compound	space group	system	functional	electronic density of states near the Fermi level (within about 0.4 eV) [states/eV per atom]
Ca3Mg2Ga	C2/m	Li substituting for Ga, 1 in 6	GGA-PBEsol	0.723
HfZrIr$_{4}$Zn$_{2}$	P4/mmm	neutral vacancy on the Ir sublattice (V$_\text{Ir}$), 32-atom supercell	HSE03	0.210